MACE-MPA-0 (machine-learned potential) gives Ba$_{4}$InNbO$_{8}$ (space group C2/m) (+1% (100) biaxial strain) an energy relative to the unstrained cell of 1.634 meV/atom and a mean in-plane stress, positive in tension of 1.484 GPa. SevenNet-0 (machine-learned potential) gives Ge$_{2}$HfO$_{8}$Zr (space group I-4) (+0.75% (001) biaxial strain) an energy relative to the unstrained cell of 1.514 meV/atom and a mean in-plane stress, positive in tension of 2.986 GPa. MACE-MPA-0 (machine-learned potential) gives TaW$_{2}$ (space group Fmmm) (+2.4% strain applied along the [001] axis) an energy relative to the unstrained cell of 8.501 meV/atom and a uniaxial stress, positive in tension of 6.724 GPa. SevenNet-0 (machine-learned potential) gives L21 GaMnNi$_{2}$ (-1.5% strain applied along the [111] axis) an energy relative to the unstrained cell of 1.628 meV/atom and a uniaxial stress, positive in tension of -2.961 GPa.